Computed values

Calculations on Y-doped antipolar orthorhombic Pbca HfO<sub>2</sub> with 18.8% Y on the cation sites and 4.69% charge-compensating O vacancies on the O sites (0 GPa, Hf<sub>26</sub>Y<sub>6</sub>O<sub>61</sub> quasirandom supercell, single configuration) with GGA-PBEsol (remark: a more distorted form of the stress-free antipolar phase is lower) yield a short lattice constant of the pseudocubic cell of 5.068 Å, an intermediate pseudocubic lattice constant of 5.116 Å and a longest cell edge in the pseudocubic setting of 5.235 Å. Calculations on a substitutional S impurity at the O site (S<sub>O</sub>) in monoclinic hafnium dioxide [#14] (O site in a shell of 3 Hf, mean radius 2.08 Å, charge states +6 and +5 with net moments of 0 μB and 1 μB respectively, the +6 state being metastable) with r²SCAN (remark: it has rearranged away from the named sites; the same atoms are lower as another defect; one charge is never the lowest (negative U); an unsure charge correction; from an extrapolated curve; such values missed their lab check) yield a structural relaxation energy of the q = +6 state from the atomic positions of the q = +5 state of 1.56 eV. Calculations on the gas-phase reaction NbF5 + H2O → NbF4(OH) + HF with r2SCAN-D4//PBE0-D3(BJ) (remark: not checked against measurements; the saddle lies below the separated products; the barrier from the reactants' complex may be much higher) yield a ΔH‡ (298 K), one step, relative to separated reactants of 0.6 kJ/mol. With dielectric-dependent range-separated hybrid r2SCAN, we obtain for an adatom of Ti on free-standing puckered monolayer SnS (remark: a further charge may be stable) a most positive stable charge state of 2 e and a stable charge state, min. of -1 e. With HSE06 on r2SCAN geometries, we obtain for an In atom (bonded to 5 O at 2.04 to 2.29 Å) in InGaZnO<sub>4</sub> (amorphous) (quenched, defect-free, sample ID 1) (remark: such values missed their lab check, which had only other elements; a learned potential made the glass) a ¹¹⁵In NMR quadrupolar coupling parameter C_Q of 287 MHz. Calculations on the CTB on (111) in cubic ZnS (zinc(II) sulfide) [#216] (periodic rotation twins 36 Å apart, stretched 3% perpendicular to the twin plane, work against the corresponding constant stress counted) with r²SCAN (remark: not checked against measurements) yield a calculated band gap of the unfaulted crystal of 2.502 eV. With optB88-vdW//rev-vdW-DF2, we obtain for the CH<sub>3</sub>NC(CH<sub>3</sub>)O* + O* → CH<sub>3</sub>C(O)NCH<sub>2</sub>* + OH* step on the (10-15) surface of Ru (remark: the same calculation in rev-vdW-DF2 missed its lab check) an E<sub>TS</sub> − E<sub>IS</sub>, with the reactants adsorbed separately as the initial state of 1.82 eV. Calculations on a free-standing (010) slab of polar orthorhombic (Pca21) ZrO<sub>2</sub> with 6 cation layers (P ∥ c, 2 HF(ads) per face, 27 Å² cell) with r2SCAN on r2SCAN+rVV10 geometries (remark: not checked against measurements) yield a surface energy per unit area (mean of both faces, relative to the crystal and free HF at 0 K) of -0.90 J/m^2, an excess energy over the bulk monoclinic (P21/c) polymorph and free HF molecules at 0 K of -200.8 meV per cation, an energy of the uncleaved crystal above the bulk monoclinic phase (space group P21/c) of 50.0 meV per cation and a total-energy change on adsorption per HF added to the pristine slab (negative if stabilizing) of -2.311 eV. With r2SCAN+rVV10 on rev-vdW-DF2 geometries, we obtain for one Zn atom on suspended single-layer 1H-TaS<sub>2</sub> with two vertically aligned S vacancies, one per face (remark: this method missed its lab check; noisy, as this method makes the sheet falsely magnetic) a binding energy at the global-minimum site with respect to the free atom, positive if bound of 1.75 eV, a ΔE<sub>TS</sub> for atom permeation, referenced to the gas-phase atom of -0.49 eV, an energy at the most stable site relative to an adatom on the pristine sheet of -0.83 eV and a ΔE<sub>TS</sub> for passing through the sheet (ref. adatom on pristine sheet) of 0.43 eV. With r2SCAN-D4//PBE0-D3(BJ), we obtain for the gas-phase reaction Cr(PF3)3 → Cr(PF3)2 + PF3 (remark: this method missed its lab check; a ground state's spin is unsure) an enthalpy of bond dissociation at 298 K of 124.3 kJ/mol. Calculations on Si-Si scission by HF(aq) (Si model cluster: SiH<sub>2</sub>F-SiH<sub>3</sub>) (plus 3 explicit H2O, etchant conc. 1 M, proceeding associatively) with ωB97M-V/C-PCM//B3LYP-D4 (remark: this method missed its lab check; the change with temperature is unreliable) yield a log₁₀(k<sub>TST</sub>/s⁻¹) per bond (80 °C, [etchant] = 1 M) of -2.7. Calculations on an In atom (bonded to 6 O; 3.86 Å from the defect) at an O vacancy (charge 0; the missing O was bonded to 3 In and 1 Ga; nearest metals In at 1.8 Å, Ga at 1.9 Å, In at 2.6 Å, In at 3.4 Å and In at 3.6 Å) in amorphous In-Ga-Zn oxide (In:Ga:Zn = 2:1:1) with r²SCAN (remark: such values missed their lab check, which had only other elements; a learned potential made the glass) yield a ¹¹⁵In NMR quadrupolar coupling parameter C_Q of -199 MHz and a quadrupole asymmetry parameter η of 0.54. Calculations on monoclinic (P21/c) ZrO2 with Sr on 6.25% of the cation sites and compensating vacancies on 3.12% of the O sites, with the dopants filling adjacent cation planes in turn, normal to the polar phase's c axis (stress-free, Zr30Sr2O62 cell) with HSE06 on r2SCAN+rVV10 geometries (remark: not checked against measurements) yield an energy referenced to the polar Pca21 structure of -49.5 meV per formula unit. Calculations on HfO<sub>2</sub> (polar orthorhombic, No. 29) doped with V on 3.12% of cation sites and N on 1.56% of anion sites (0 GPa, one Hf<sub>31</sub>VO<sub>63</sub>N quasirandom supercell, lowest of the unconstrained ferroelectric switching paths found, 32 formula units) with HSE06 on r2SCAN+rVV10 geometries (remark: not checked against measurements) yield an energy barrier for polarization reversal of 72.4 meV per formula unit. Calculations on H2 adsorbed on a full inhibitor layer of (dimethylamino)trimethylsilane (bound by SiMe3(NMe2) + H* → SiC3H9* + C2H7N; 2.8 per nm²) on a-SiO<sub>2</sub> (4.1 OH/nm²) (1.45 nm² supercell) with rev-vdW-DF2//r2SCAN+rVV10 (remark: r2SCAN+rVV10 missed its lab check on layers' densities and losses; one patch of a glass that a learned potential made; the slab has a lower form) yield a molecular adsorption energy (negative if bound) of -0.03 eV. With optB88-vdW//r2SCAN+rVV10, we obtain for the reaction Si2Cl6 → Si(SiCl3)Cl2* + Cl* at a full inhibitor layer of aniline (bound by aniline → C6H6N* + ½ H2; 2.0 per nm²) on bare W(110) (1.48 nm² cell) (remark: not checked against measurements; from a constrained structure, not a true saddle; other bonds change too) a transition-state energy relative to the separated reactants of -2.03 eV, an E<sub>a</sub> from the adsorbed state of 0.13 eV and a transition-state destabilization by the inhibitor (positive if raised), inhibited minus uninhibited surface at their respective best sites of -1.46 eV.